Computed values

Task: estimate the PET-OMat-S (machine-learned potential) result for a neutral platinum vacancy (V_Pt) in MnFe2PtNi2 (space group Pmmm) (supercell size: 36 atoms, reference: pure elements).
Answer: defect formation energy 2.06 eV

Q: What does DFT-r2SCAN give for a neutral barium vacancy (V_Ba) in Ba2Ag3InAl4 (space group P-4m2) (supercell size: 30 atoms, reference: pure elements)?
A: The defect formation energy is 3.34 eV.